Within r2SCAN meta-GGA, an In atom (with a share of the trapped electrons; neighbours O at 2.03, 2.13, 2.44 and 2.56 Å; nearest metal In at 2.98 Å; 3.06 Å from the defect) at interstitial H (charge -1; as a hydroxyl; nearest metals Zn at 2.4 Å, Zn at 2.4 Å, Zn at 2.4 Å, Zn at 2.9 Å and Zn at 3.0 Å) in am-InGaZnO$_{4}$ (remark: a learned potential made the glass; metals trap two of the electrons, and in HSE06 such forms are almost never as stable as charge +1; includes a lasting rearrangement of the glass) is found to have a gain ΔN$_{s}$ in sphere-integrated s-state occupation, referenced to the same atom in the defect-free system of 0.21.